compound	system	theory	remark	result
the reaction Sc(CH3NC(CH3)NCH2)* → Sc* + CH3NC(CH3)NCH2* on Al/Sc-terminated Al3Sc(111)	-	rev-vdW-DF2	this method missed its lab check; no saddle was found on the path	forward barrier on the proposed reaction coordinate, measured from the adsorbed reactant 1.09 eV
the reaction Ni(cyclo[CCHCHCHCH])* → Ni* + cyclo[CCHCHCHCH]* on Si-terminated NiSi2(111)	-	r²SCAN+rVV10//rev-vdW-DF2	the same calculation in rev-vdW-DF2 missed its lab check; no saddle was found on the path	forward barrier on the proposed reaction coordinate, measured from the adsorbed reactant 0.77 eV
the reaction SiHCl* → SiH* + Cl* on Si-terminated C54-TiSi2(111)	-	optB88-vdW//rev-vdW-DF2	the same calculation in rev-vdW-DF2 missed its lab check; no saddle, as the path falls straight to the products	forward barrier on the proposed reaction coordinate, measured from the adsorbed reactant 0.55 eV
reaction Ru(CH3NC(CH2)NCH3)(Me-amd)* → Ru(Me-amd)* + CH3NC(CH2)NCH3* on Ru(10-11)	Me-amd: N,N'-dimethylacetamidinate	r²SCAN+rVV10//rev-vdW-DF2	the same calculation in rev-vdW-DF2 missed its lab check; no saddle was found on the path	forward barrier on the proposed reaction coordinate, measured from the adsorbed reactant 1.86 eV
the reaction SiH2Cl* → SiH2* + Cl* on Mo(111)	-	rev-vdW-DF2	this method missed its lab check; no saddle was found on the path	forward barrier on the proposed reaction coordinate, measured from the adsorbed reactant 0.00 eV
Al–CH$_3$CH(CH$_2$)CH$_3$ bond cleavage in Al(CH$_3$CH(CH$_2$)CH$_3$)(Cp)* to give Al(Cp)* and CH$_3$CH(CH$_2$)CH$_3$* on the Al/Ir-terminated (110) surface of IrAl	-	rev-vdW-DF2	this method missed its lab check; no saddle, as the path falls straight to the products	forward barrier on the proposed reaction coordinate, measured from the adsorbed reactant 1.26 eV
reaction Ti(N(CH3)2)2(NH3)Cl* → Ti(N(CH3)2)2Cl* + NH3* on N/Ti-terminated TiN(100)	-	optB88-vdW//rev-vdW-DF2	the same calculation in rev-vdW-DF2 missed its lab check; no saddle was found on the path	forward barrier on the proposed reaction coordinate, measured from the adsorbed reactant 0.32 eV
Mo(CO)$_2$(ads) → Mo(CO)(ads) + CO(ads) on Mo$_3$Si(110) with Si termination	-	rev-vdW-DF2	this method missed its lab check; no saddle, as the path falls straight to the products	forward barrier on the proposed reaction coordinate, measured from the adsorbed reactant 0.42 eV
the reaction SiIOH* → OH* + SiI* on Si-terminated tetragonal MoSi2(112)	-	rev-vdW-DF2	this method missed its lab check; no saddle, as the path falls straight to the products; further bonds break past the saddle	forward barrier on the proposed reaction coordinate, measured from the adsorbed reactant 0.09 eV
reaction N2* → 2 N* on Sc/Si-terminated ScSi(010) (axes c < a < b)	-	optB88-vdW//rev-vdW-DF2	the same calculation in rev-vdW-DF2 missed its lab check; an earlier saddle may be higher; no saddle was found on the path	forward barrier on the proposed reaction coordinate, measured from the adsorbed reactant 0.15 eV; barrier along the proposed path, relative to the gas-phase reactant -0.67 eV
reaction AlCpI2* → AlCpI* + I* on Al-terminated Al3Ti(110)	-	rev-vdW-DF2	this method missed its lab check; no saddle was found on the path; the top lies below the separated reactants or products	forward barrier on the proposed reaction coordinate, measured from the adsorbed reactant 0.00 eV; barrier along the proposed path, relative to the gas-phase reactant -2.43 eV
reaction RhCp(CO)2* → Rh(CO)2* + (Cp)* on Rh(211)	-	r²SCAN+rVV10//rev-vdW-DF2	the same calculation in rev-vdW-DF2 missed its lab check; a bond is so stretched that an adsorbate may be little more than its pieces; it probably has a faster way to split; no saddle was found on the path; the slab's lower magnetic state isn't used	forward barrier on the proposed reaction coordinate, measured from the adsorbed reactant 0.36 eV
reaction Al(C2H5)2(Cp)* → Al(C2H5)2* + (Cp)* on Al/Co-terminated CoAl(110)	-	r²SCAN+rVV10//rev-vdW-DF2	the same calculation in rev-vdW-DF2 missed its lab check; the program warned about an electronic state; no saddle was found on the path; the slab's lower magnetic state isn't used	forward barrier on the proposed reaction coordinate, measured from the adsorbed reactant 0.73 eV; barrier along the proposed path, relative to the gas-phase reactant -2.88 eV
Mo(NH)F$_2$* → Mo(HF)NF* on the Mo/N-terminated β-Mo$_2$N(001) surface	-	optB88-vdW//rev-vdW-DF2	the same calculation in rev-vdW-DF2 missed its lab check; no saddle, and the path may rise further; the top lies below the separated reactants or products	forward barrier on the proposed reaction coordinate, measured from the adsorbed reactant 1.59 eV
reaction AlH(acac)* → Al(acac)* + H* on Ir(111)	acac: acetylacetonate	RPBE//rev-vdW-DF2	a stray imaginary mode, so a lower structure may lie near; no saddle was found on the path	forward barrier on the proposed reaction coordinate, measured from the adsorbed reactant 0.14 eV
surface dissociation step Al(CH$_3$)Cl* + * → Al(CH$_3$)* + Cl* on Al/Ni-terminated NiAl(110)	-	RPBE//rev-vdW-DF2	no saddle was found on the path	forward barrier on the proposed reaction coordinate, measured from the adsorbed reactant 0.51 eV